First-principles data

At the vdW-DF-cx level, MnVSe4 (space group P2/m) shows a net magnetization of 0.7 Bohr magnetons per atom.

According to hybrid DFT (HSE06), tetragonal CeCuOSe (space group P4/nmm) has a net magnetization of 0.2 Bohr magnetons per atom.

According to hybrid DFT (HSE06), NiCu (space group Pmma) (on the lattice of PtCu) has a net magnetization of 0.5 Bohr magnetons per atom.

According to AM05, orthorhombic ordered MnFeHf0.5Zr0.5Si2 (space group C222) (applied [010]–[001] shear of +5.4%) has a net magnetization of 0.8 Bohr magnetons per atom.

According to OFR2, cubic MnCu2Ga (space group Fm-3m) has a net magnetization of 0.9 Bohr magnetons per atom.

According to hybrid DFT (HSE06), monoclinic NaNiO2 (sodium nickelate) (space group P21/c) (applied [100]–[010] shear of +1.5%) has a net magnetization of 0.2 Bohr magnetons per atom.

At the hybrid DFT (HSE06) level, orthorhombic Lu2Mn3NiGe4 (space group C222) shows a net magnetization of 1.3 Bohr magnetons per atom.

At the DFT (r2SCAN) level, monoclinic CaMn2P2 (space group P21/m) shows a net magnetization of 1.5 Bohr magnetons per atom.

At the r2SCAN+rVV10 level, orthorhombic FeF4 (iron tetrafluoride) (space group Cmmm) (ε = +1.5% along [100], all other strain components zero) (remark: not the ground state) shows a net magnetization of 0.0 Bohr magnetons per atom.

According to DFT (PBEsol), rhombohedral MnFe2Co (space group R-3m) (remark: doubtful) has a net magnetization of 0.8 Bohr magnetons per atom.

According to hybrid DFT (HSE06), cubic MnIrCoPb (space group F-43m) (at p = 12 GPa) has a net magnetization of 1.4 Bohr magnetons per atom.

According to DFT (r2SCAN), orthorhombic Y2Mn2CoCuGe4 (space group C222) has a net magnetization of 0.8 Bohr magnetons per atom.